First-principles data

Q: What does r2SCAN+rVV10 + spin-orbit coupling give for an adatom of Ti on free-standing puckered monolayer SnSe (remark: the same atoms are lower as another defect; an unsure charge correction; such values missed their lab check)?
A: The transition level above valence band (+2/+1) is 0.26 eV, the transition level below conduction band (+2/+1) is 1.04 eV, the transition level relative to the vacuum level (+2/+1) is -4.39 eV, the transition level above valence band (-1/-2) is 1.43 eV, the transition level below conduction band (-1/-2) is -0.13 eV and the transition level relative to the vacuum level (-1/-2) is -3.22 eV.

Task: estimate the ωB97M-V/SMD//B3LYP-D4 result for the cleavage of the Si–O bond by H₃PO₄ in water for the SiF₃-OGe(OH)₃ cluster model of oxidized SiGe (3 added explicit waters, c(etchant) = 1 mol/L, along the associative path) (remark: this method missed its lab check).
Answer: log10 of the Eyring rate per bond in s⁻¹ (25 °C, 1 mol/L of etchant) 5.8

Task: estimate the HSE06 result for a germanium vacancy close to the interface between SiO₂ and Si₀.₅Ge₀.₅(001) strained to the Si lattice constant (z = 2.1 Å into Si₀.₅Ge₀.₅, with z = 0 at interface 1, site surrounded by 2 Ge and 2 Si nearest neighbours) (remark: one site in one model; the defect moves or rebonds away from this site; its rebonding leaves an atom further out short of a bond).
Answer: net spin moment (charge state -2) 0.00 μB and shortest distance across the vacancy, Si-Si (charge state -2) 2.40 Å

Q: What does HSE06 give for Li on Ga's site next to Ti on Ga's site in beta-Ga2O3 (space group C2/m) (charge +2, spin 3/2, on the Ga site with 4 O at a mean 1.84 Å and the Ga site with 6 O at a mean 2.00 Å, about Cs symmetry, nucleus: Ti with 6 O at 1.88 to 2.13 Å, part of the defect, 3.65 Å from the atom with the most spin) (remark: the ground state is unsure)?
A: The net spin on the atom (in its Voronoi cell) is -0.001 electrons and the net d spin on the atom (in its PAW sphere) is -0.001 electrons.